Simulation summary

With r2SCAN+rVV10, we obtain for triclinic C20H24Br2N8O6S2 [P-1] a NN C–Br separation of 1.90 angstrom.

With r2SCAN, we obtain for rhombohedral MgAg2Zn9 [R-3m] a formation energy of -0.1 eV/atom.

With r2SCAN, we obtain for Sr2TiPd3Sb4 [P-4m2] a net magnetic moment μ of 0.0 μB per atom.

Calculations on tetragonal ZrSiSb [P4/nmm] with r2SCAN yield an average interband contribution to Im(ε) in the 800–2500 nm range of 13.